Pd4PtNiGe3 (P1), neutral Ge vacancy (site 1 of 3), 27-atom cell, from the pure elements; r2SCAN; ΔEf 2.30 eV